{"formula": "aqueous [TeO(C2O4)(OH)4]²⁻", "case": "octahedral, singlet, ligand bound by 1 carboxyl O; ligand, in any protonation state: oxalate", "xc": "ωB97M-V/SMD//B3LYP-D4 with no outer waters", "HOMO energy [eV]": -9.573, "LUMO energy (may be a diffuse state) [eV]": -0.129, "continuum solvation energy [kJ/mol]": -811.0, "dipole moment (about the center of mass) [D]": 13.03}
{"formula": "bare hexagonal La2O3(0001)", "case": "C atom (bonded to O and Mo; one of 4 alike) of intact adsorbed Mo(CO)6, coverage 0.83 per nm²", "xc": "r²SCAN ΔSCF on r²SCAN+rVV10 geometries", "remark": "not checked against measurements; a bond of the surface opens", "initial-state part of the C 1s shift (relative to C bonded to O and Mo in gaseous hexacarbonylmolybdenum) [eV]": -0.99}
{"formula": "Si(110) slab with H atoms on the remaining surface sites", "case": "band of the Si-H stretch of SiH bonded to three Si (2 modes per cell) beside the reacting site before the step SiH2Cl2(g) → SiHCl2* + H* (at two bonded surface atoms (bare Si and bare Si)), supercell cross-section 1.3 nm²", "xc": "r²SCAN+rVV10", "harmonic wavenumber of the band's lowest mode [cm-1]": 2133, "harmonic wavenumber of the band's highest mode [cm-1]": 2145}
{"formula": "TaC", "sg": "Fm-3m", "case": "gallium diffusing by the vacancy mechanism, substitutional on the C site, paired with V_C", "xc": "PBEsol on r²SCAN geometries", "remark": "the same calculation in r2SCAN missed its lab check", "activation energy of diffusion at a fixed vacancy concentration [eV]": 3.35}
{"formula": "wurtzite-type Al0.67Sc0.33N with yttrium substituted on 16.7% of the cation sites", "case": "film orientation (0001), biaxial strain -2%, one Al24Sc16Y8N48 SQS, switching path: uniform, via layered hexagonal", "xc": "DFT-LDA", "remark": "the same calculation in r2SCAN+rVV10 missed its lab check; real films switch at far lower fields", "intrinsic coercive field from the path's steepest slope (forward) [MV/cm]": 31.6, "intrinsic coercive field from the path's steepest slope (backward) [MV/cm]": 31.0}
{"formula": "a free-standing (0001) film of 7 cation layers cut from wurtzite (P63mc) ZnO", "case": "2×2 cell, with 2 × (OH⁻ added on the positive face and H⁺ added on the negative face), doped with 1 Ca for Zn per 36 Å² cell, dopants in the outermost cation layer at the polarization's positive face", "xc": "one-shot HSE06 on r²SCAN+rVV10 orbitals and geometries", "remark": "not checked against measurements; sensitive to the arrangement of H; the k-mesh can miss a band edge", "ionisation energy (polarization's positive face) [eV]": 5.77, "ionisation energy (polarization's negative face) [eV]": 5.77, "electron affinity (polarization's positive face) [eV]": 3.13, "electron affinity (polarization's negative face) [eV]": 3.13, "calculated band gap (counting any surface states) [eV]": 2.64}
{"formula": "amorphous In-Ga-Zn-O (In:Ga:Zn = 3:1:1)", "case": "O atom (bonded to 3 In and 1 Zn; 3.26 Å from the defect) at an O vacancy with one H 2.8 Å away (charge -1; as H on metal; the missing O was bonded to 3 In; the metals nearest to the vacant site are In at 1.6 Å, In at 1.8 Å, In at 2.3 Å, In at 3.2 Å and Ga at 3.6 Å)", "xc": "HSE06 on r²SCAN geometries", "remark": "such values missed their lab check; a learned potential made the glass; it may ionize in a larger cell; metals trap two of the electrons, and in HSE06 such forms are almost never as stable as charge +1", "quadrupole coupling C_Q of ¹⁷O [MHz]": 2.45}
{"formula": "Si/Ti co-substituted Pca2₁ HfO2 (Si on 6.25% of cation sites, Ti on 6.25% of cation sites)", "case": "σ = 0, Hf28Si2Ti2O64 SQS (one configuration), monodomain, direction 1 = longest axis, direction 3 = +P defined from the fluorite structure", "xc": "GGA-PBEsol", "remark": "not checked against measurements; the polar phase is strongly distorted", "elastic constant C11 [GPa]": 241, "elastic constant C22 [GPa]": 374, "elastic constant C33 [GPa]": 348, "elastic constant C23 [GPa]": 136, "elastic constant C13 [GPa]": 59, "elastic constant C12 [GPa]": 122}
{"formula": "the first transition state in the aqueous cleavage of the Si-Si bond of SiHF-Si on an edge of a ten-atom cage cut from silicon and capped with H, as on a (100) face (a cluster model of silicon) by water (helped by H3PO4)", "case": "3 further explicit waters, etchant at 1 mol/L, associative path; at this point: Si-O forms and H transfer", "xc": "B3LYP-D4/C-PCM", "Si-Si distance (bond to the leaving group) [Å]": 2.383, "magnitude of the imaginary frequency [cm-1]": 90, "Si-O distance (forming bond) [Å]": 1.942, "angle between the forming bond and the bond to the leaving group [degrees]": 147}
{"formula": "amorphous In-Ga-Zn oxide (In:Ga:Zn = 3:2:1)", "case": "O atom (bonded to 2 In, 1 Ga and 1 Zn at 1.90 to 2.28 Å) (the lower in coupling of 2 such), defect-free, quenched sample 5", "xc": "r²SCAN with semicore states", "remark": "such values missed their lab check; a learned potential made the glass", "quadrupole coupling C_Q of ¹⁷O [MHz]": -3.03}
{"formula": "H_i near SiO2/4H-SiC on the polar (0001) and (0001̄) faces (model 3)", "case": "1.4 Å from interface 1 on the amorphous SiO2 side, Si face (0001) of 4H-SiC, q = +1: 1 C bonds, q = -1: 1 C bonds", "xc": "HISS", "remark": "one site in one model; shallow levels aren't counted; its rebonding leaves an atom further out short of a bond", "stable charge with the Fermi level at the VBM of 4H-SiC [e]": 1, "stable charge with the Fermi level at the CBM of 4H-SiC [e]": -1}
{"formula": "RuCl4 adsorbed on Ru(0001) with an B precoverage of 23.6 nm⁻²", "case": "cell cross-section 1.02 nm^2", "xc": "rev-vdW-DF2", "remark": "this method missed its lab check on clean surfaces; the surface itself rearranges; a bond is so stretched that an adsorbate may be little more than its pieces; an adsorbed state may be short-lived; it may split as it lands; the layer has a lower arrangement that the search missed; the search may have missed a lower arrangement of the layer", "change in adsorption energy from the clean surface (positive if weaker) [eV]": 1.54}
{"formula": "the reaction Si3H8* + F* → SiH3SiH2SiH2* + HF* on Si-terminated NbSi2(10-12) precovered with 16.3 F per nm²", "case": "1.53 nm² cell", "xc": "optB88-vdW//rev-vdW-DF2", "remark": "the same calculation in rev-vdW-DF2 missed its lab check on clean surfaces' barriers; the surface itself rearranges; the layer rearranges into a lower form than its reference; it may split as it lands; the layer rearranges into a higher form than its reference, and a lower one may exist; the layer has a lower arrangement that the search missed; may include a further rebuilding of the surface", "activation barrier from the separately adsorbed reactants [eV]": 2.10}
{"formula": "gas-phase dissociative ionization e⁻ + MnCp(CO)2(NH3) → MnCp(CO)2⁺ + NH3 + 2 e⁻", "xc": "r²SCAN-D4//ωB97X-D3(BJ)", "remark": "not checked against measurements; a ground state's spin is unsure", "thermochemical threshold energy at 0 K [eV]": 8.32}
{"formula": "SiH2(CH3)2* dissociation to SiH(CH3)2* + H* at the (110) surface of tungsten", "xc": "RPBE//rev-vdW-DF2", "remark": "it probably has a faster way to split", "activation barrier from the adsorbed reactant [eV]": 0.06, "energy of the transition state relative to the gas-phase reactant [eV]": -1.33}
{"formula": "Hf", "sg": "P63/mmc", "case": "substitutional rhodium", "xc": "RPBE on r²SCAN geometries", "remark": "not checked against measurements", "solution energy (against bulk Rh) [eV]": -0.52}
{"formula": "Cl/Al(111) at a coverage of 3.6 atoms/nm²", "case": "recoil ejection of AlCl from the surface, kick along the outward normal to the group fragment of 1 Al and 1 Cl as a whole, which has 2 Al-Al and 2 Al-Cl bonds to the surface and whose Al lies 1.65 Å below the highest atom, 0.83 nm² cell at 0 K, one trajectory after a recoil of 2.249 eV, the departing fragment being the kicked atoms with any ligands that hung on them, less any that have broken away", "xc": "r²SCAN molecular dynamics", "force pulling the departing fragment back (at 21.87 fs) [eV/Å]": 1.57, "force pulling the departing fragment back (at 44.15 fs) [eV/Å]": 2.07, "force pulling the departing fragment back (at 102.58 fs) [eV/Å]": 0.18, "force pulling the departing fragment back (at 231.14 fs) [eV/Å]": -0.72}
{"formula": "IrAl", "sg": "Pm-3m", "case": "vanadium diffusing by the vacancy mechanism, substitutional on the Ir site, paired with V_Ir", "xc": "RPBE on r²SCAN geometries", "remark": "the same calculation in r2SCAN missed its lab check; an upper bound", "activation energy of diffusion at a fixed vacancy concentration [eV]": 4.46}
{"formula": "zinc-blende ZnSe", "case": "gallium on the zinc site, defect charge +1, concentration 1e20 cm⁻³, carrier-phonon scattering not included", "xc": "r²SCAN + T-matrix and Boltzmann transport", "remark": "this method missed its lab check on dopants that give free carriers; the defect's scattering is probably a little low", "lattice thermal conductivity at 300 K (free paths limited by boundaries to 20 nm) [W/(m K)]": 3.96, "lattice thermal conductivity at 300 K (free paths limited by boundaries to 100 nm) [W/(m K)]": 7.93, "lattice thermal conductivity at 300 K (free paths limited by boundaries to 1000 nm) [W/(m K)]": 13.4}
{"formula": "amorphous In-Ga oxide (In:Ga = 1:2)", "case": "O atom (bonded to 1 In and 2 Ga; 2.92 Å from the defect) at an O vacancy (charge +2; the missing O was bonded to 2 In and 1 Ga; nearest metals Ga at 2.2 Å, In at 2.5 Å, Ga at 2.5 Å, In at 2.9 Å and In at 3.5 Å)", "xc": "LAK on r²SCAN geometries", "remark": "such values missed their lab check; a learned potential made the glass", "quadrupole coupling C_Q of ¹⁷O [MHz]": 5.51}
{"formula": "Al(C2H5)2 adspecies on the Al termination of NiAl(100)", "xc": "rev-vdW-DF2", "net Bader charge on the adsorbate [e]": -0.48, "work function change on adsorption (one adsorbate per 1.0 nm²) [eV]": -0.18, "highest harmonic wavenumber of the adsorbate [cm-1]": 2983}
{"formula": "unsupported ultrathin film of rutile-phase TiO2 (P42/mnm) consisting of 6 cation planes parallel to (110)", "case": "2×1 cell with bare faces: 2 Sc substituted for Ti, 1 V_O, 38 Å² cell, dopant layer = 2nd cation layer from the surface", "xc": "r²SCAN+rVV10", "remark": "not checked against measurements", "solution energy (taking up bixbyite Sc2O3 and giving off rutile TiO2) [eV per Sc]": 0.959, "change on doping in the vacuum-level step (face near the dopants minus far face) [eV]": -0.49}
{"formula": "cubic Y2O3", "sg": "Ia-3", "case": "silicon–hafnium defect pair (Si_Y–Hf_Y), lowest-energy configuration for each charge state", "xc": "HSE06 hybrid DFT", "remark": "the supercell may bias an open shell's anisotropy; not checked against measurements", "slope of the formation energy with tensile biaxial strain in the (001) plane (charge -1, Fermi level at the valence band top, minimum over orientations) [meV/%]": -70, "slope of the formation energy with tensile biaxial strain in the (001) plane (charge -1, Fermi level at the valence band top, maximum over orientations) [meV/%]": 89, "slope of the formation energy with tensile strain under uniaxial stress along [110] (charge -1, Fermi level at the valence band top, minimum over orientations) [meV/%]": -44, "slope of the formation energy with tensile strain under uniaxial stress along [110] (charge -1, Fermi level at the valence band top, maximum over orientations) [meV/%]": 100}
{"formula": "wurtzite ZnO", "case": "molybdenum on the zinc site, charge state +2, 2 unpaired electrons, free-carrier scattering neglected, defect concentration 1 × 10²⁰ cm⁻³", "xc": "r²SCAN + T-matrix and Boltzmann transport", "remark": "this method missed its lab check on dopants that give free carriers; leaves out scattering by the defect's spin or reorientation; the longest shear waves are probably too slow; rough, as an atom is too loosely held to be harmonic; its structure depends on the supercell's size", "mean phonon-defect scattering rate from the mass change alone (0.5 THz) [ns⁻¹]": 0.0028, "mean phonon-defect scattering rate from the mass change alone (1 THz) [ns⁻¹]": 0.045}